Calculated properties

We ran LAK on double perovskite Ba$_2$InO$_6$Ta (remark: doubtful) and found that its orientationally averaged effective hole mass (harmonic average) is 1.404 mₑ. We ran PBE on LuNaSSe (I4$_1$md) (uniaxially strained by +0.5% along [110]) and found that its orientationally averaged effective hole mass (harmonic average) is 0.528 mₑ, its strain energy per atom is 0.150 meV/atom and its uniaxial stress (+ tensile, − compressive) is 0.416 GPa. We ran WC on In2GaAlO6 (P-6m2) and found that its orientationally averaged effective hole mass (harmonic average) is 1.770 mₑ. We ran rev-vdW-DF2 on ordered W$_{0.25}$Mo$_{0.75}$Te$_2$ (Pmm2) (+1.6% (010) biaxial strain) (remark: doubtful) and found that its orientationally averaged effective hole mass (harmonic average) is 1.300 mₑ and its strain energy per atom is 5.761 meV/atom. When a 2D slab of CaH$_2$O$_2$ is calculated with r2SCAN, the orientationally averaged effective hole mass (harmonic average) is 1.351 mₑ. We ran TPSS on brownmillerite Sr2In2O5 (Ima2) (-0.8% uniaxial strain along [100]) (remark: doubtful) and found that its orientationally averaged effective hole mass (harmonic average) is 0.756 mₑ. When TiSiC2 (R3m) (-1% biaxial strain in the (0001) plane) is calculated with PBEsol, the orientationally averaged effective hole mass (harmonic average) is 1.377 mₑ, the strain energy per atom is 3.064 meV/atom and the mean in-plane stress σ$_∥$ (positive = tensile) is -4.225 GPa. When O$_4$ScTa (Cmmm) is calculated with PBEsol, the orientationally averaged effective hole mass (harmonic average) is 2.103 mₑ. We ran r2SCAN on ordered Sc$_{0.625}$Al$_{0.375}$N (R$\bar{3}$m) (under 8 GPa pressure) and found that its orientationally averaged effective hole mass (harmonic average) is 0.446 mₑ. When AgCs$_2$I$_6$Y (P4/mmm) is calculated with r2SCAN, the orientationally averaged effective hole mass (harmonic average) is 0.425 mₑ. When AlGaN$_3$Sc (Imm2) is calculated with PBE, the orientationally averaged effective hole mass (harmonic average) is 0.490 mₑ, the Hill-averaged shear modulus G$_H$ is 121.4 GPa, the aggregate Young's modulus Y (VRH) is 305.4 GPa, the ν$_{VRH}$ is 0.258 and the v$_L$ (polycrystal) is 8.561 km/s. We ran PBE on Ca$_2$HfO$_6$Sn (Fm$\bar{3}$m) and found that its orientationally averaged effective hole mass (harmonic average) is 1.265 mₑ.